Computed values

WMo3S4Se2Te2 (P3m1), P3m1 order with 8% unlike pairs by PBEsol+DMFT → largest lasting moment of a d shell in the paramagnet 0.058 μB, largest instantaneous moment of a d shell 1.761 μB, mass enhancement of the quasiparticles 1.085
SnH3Br (Cmc2_1) by PBEsol+D3(BJ) → mean electron mass 0.35 electron masses